r2SCAN predicts that CIrY in P4₂/mmc has an imaginary part of the interband dielectric function at 0.5 eV of 34, an imaginary part of the interband dielectric function at 0.75 eV of 22, an imaginary part of the interband dielectric function at 1 eV of 18, an imaginary part of the interband dielectric function at 1.25 eV of 15, an imaginary part of the interband dielectric function at 1.5 eV of 14 and an imaginary part of the interband dielectric function at 2 eV of 15.
r²SCAN+rVV10 predicts that Ba3Pt2As4 in C2/m has a B_0 of 67 GPa.
r²SCAN+rVV10 gives C23H22BrN3O3 in P1 a distance between the nearest carbon and bromine atoms of 1.90 Å.
r2SCAN gives CoFr₃H₆ in Fm-3m an electron effective mass for density of states calculations of 1.2 m₀, an effective DOS N_c (T = 300 K) of 3.4e+19 cm⁻³, an energy offset of the second conduction band from the first of 0.00 eV, a hole mass of 49 m₀, an effective hole mass for density of states calculations of 43 m₀ and an effective density of states at the valence band edge at 300 K of 7.2e+21 cm⁻³.
r2SCAN predicts that ScNi4As2 in P42/mnm has a Sc 3d partial density of states at the Fermi level per eV per Sc atom of 0.63, a Ni 3d partial density of states at the Fermi level per eV per Ni atom of 0.72, an As 4s partial density of states at the Fermi level per eV per As atom of 0.019 and an As 4p partial density of states at the Fermi level per eV per As atom of 0.32.
r2SCAN predicts that Na3CeSb2S6 in C2/m has an E_hull of 39 meV/atom, an E_coh of 3.70 eV/atom, a theoretical density of 3.79 g cm⁻³ and a ΔE_f with SOC of -1.191 eV/atom.
r2SCAN gives La3Au2 in P4/mbm an average partial charge on lanthanum by Bader partitioning of 1.10 e and an average partial charge on gold by Bader partitioning of -1.64 e.
r2SCAN gives C₃Hf₂In₃Zr₄ in C2/c a n(Hf 5d) per atom summed over filled states of 2.9, a n(Zr 4d) per atom summed over filled states of 2.9, a centroid of the occupied Zr 4d PDOS (E_F = 0) of -2.43 eV, a n(In 5s) per atom summed over filled states of 1.2, a centroid of the occupied In 5s PDOS (E_F = 0) of -5.25 eV and a n(In 5p) per atom summed over filled states of 2.2.
r2SCAN predicts that Sc3HfGeSi7 in Pmm2 has a real part of the relative permittivity at 633 nm of 1.0 and an ε″(633 nm) of 23.
r2SCAN predicts that Al₂PdRu in P4/mmm has a DOS(E_F) of 0.18 per eV per atom.
r2SCAN predicts that perovskite gadolinium orthogallate has a mean Gd spin moment together with the spin it induces in its surroundings of 7 μ_B.
r2SCAN gives Ag₅Al₂ in C2/c a B_0 of 108 GPa.
r²SCAN+U gives CaCs₄F₁₂Ni₃ in R-3m a mean Bader atomic volume of cesium of 31.7 Å³, a mean Bader atomic volume of calcium of 11.6 Å³, a mean Bader atomic volume of nickel of 8.8 Å³ and a mean Bader atomic volume of fluorine of 14.3 Å³.
r²SCAN+U predicts that CoO₅Sr₂Tl in Cmc2₁ has a distance between the nearest cobalt and oxygen atoms of 1.78 Å, a distance between the nearest thallium and oxygen atoms of 2.29 Å and a distance between the nearest strontium and oxygen atoms of 2.50 Å.
r2SCAN predicts that Al₉La₃Pd₂ in Immm has a ρλ along the worst axis of 44.3 ×10⁻¹⁶ Ω m².
r2SCAN predicts that Ge₆Pd₄Y₃ in P2₁/m has an Y 4d partial density of states at the Fermi level per eV per Y atom of 0.45, a Pd 4d partial density of states at the Fermi level per eV per Pd atom of 0.20, a Ge 4s partial density of states at the Fermi level per eV per Ge atom of 0.053 and a Ge 4p partial density of states at the Fermi level per eV per Ge atom of 0.29.